When the reaction B2H6(g) → BH3* + BH3(g) (dissociative adsorption; one BH3 stays on the Ga atom) at the two atoms of one dimer (bare Si and bare Ga) on otherwise H-covered Si(001)-2×1 (2.36 nm² cell) is calculated with r2SCAN+rVV10 (remark: this method missed its lab check on barriers; the products lie above the transition state; the saddle covers only part of the step), the surface reaction barrier from the adsorbed reactant, E_act is 0.34 eV, the relative energy of the transition state (zero = separated reactants) is -0.03 eV and the overall activation energy, largest rise from any state to a later one, with desorption included is 0.75 eV.
When the etch step (*Si)2(*SiH)SiBr + H2O(g) → (*Si)2SiBr(OH) + *SiH2 (H2O breaking the Si-Si dimer bond) on (100) silicon with a 2×1 dimer reconstruction and every dimer atom singly H-terminated (cell area 1.18 nm²) is calculated with r2SCAN+rVV10 (remark: this method missed its lab check on barriers), the E(TS) − E(adsorbed reactants) is 1.50 eV, the transition state energy ETS referenced to the free reactants is 1.20 eV, the reverse barrier is 2.01 eV and the overall reaction barrier, taken as the greatest climb from any state to one after it is 1.50 eV.
We ran r2SCAN+rVV10 on the etch step HCl(g) → Cl (on 3 Mo) + H (on 1 O) (HCl splitting its H-Cl bond, starting over Mo and O) on Mo(110), with half a layer of O in threefold hollows (2×1) (1.12 nm² cell) (remark: not checked against measurements; no saddle was found; the barrier from the intact adsorbed state is unknown) and found that its reaction barrier with respect to the path's starting point is 0.00 eV.
When the reaction GeH3* + H* → GeH2* + H2(g) (elimination from an adsorbed fragment; the group's H leaves with the other site's H) at two bonded surface atoms (Ge-GeH3 and Ge-H) on Si(110) with H termination away from the reaction site (1.25 nm² supercell) is calculated with HSE06-D3(BJ)//r2SCAN+rVV10 with a CCSD(T) cluster correction (remark: not checked against measurements; may be too high, as the path was followed without spin), the ΔE‡ is 2.26 eV.